Computed values

formula & case & theory & remark & Bader charge of H [e] \\
\hline
an O vacancy holding one H in amorphous InGaZnO4 & charge 0, with H bonded to Zn at 1.89 Å, In at 2.12 Å, In at 2.16 Å, In at 2.17 Å, and 2.60 Å from the nearest O & DFT-r2SCAN & a learned potential made the glass & -0.49 \\